{"formula": "Al9 Ni1 Ru2 Ti4", "sg": "P4mm", "xc": "BEEF-vdW", "formation energy per atom [eV/atom]": -0.44}
{"formula": "K5 P2 Rb1", "sg": "P3m1", "xc": "DFT-PBEsol", "formation energy per atom [eV/atom]": -0.22}